First-principles data

double perovskite Ba2HoRuO6, neutral O vacancy, O-rich limit by r2SCAN => energy of formation 4.13 eV
wurtzite-stannite Cu2HgGeS4, neutral Cu vacancy, Cu-rich limit by r2SCAN => energy of formation 0.54 eV
strontium zinc fluoride SrZnF4 in I41/a, tetragonal, neutral F vacancy, F-rich limit by r2SCAN => energy of formation 5.83 eV
CaNb2O6 (calcium metaniobate) in Pbcn, orthorhombic, neutral Nb vacancy, Nb-rich limit by r2SCAN => energy of formation 13.90 eV
aluminum molybdenum oxide AlMoO3 in P21/m, monoclinic, neutral Al vacancy, Al-rich limit by r2SCAN+U => energy of formation 6.55 eV
InPO4 (indium phosphate) in Pnma, orthorhombic, neutral P vacancy, P-rich limit by r2SCAN => energy of formation 12.94 eV
La-Ni compound La3Ni in Pnma, orthorhombic, neutral La vacancy, Wyckoff 8d, x = 0.16, y = 0.07, z = 0.68, lanthanum-rich growth by r2SCAN => energy of formation 1.68 eV
BaV2(P2O7)2 in P-1, triclinic, neutral Ba vacancy, Ba-rich limit by r2SCAN+U => energy of formation 8.08 eV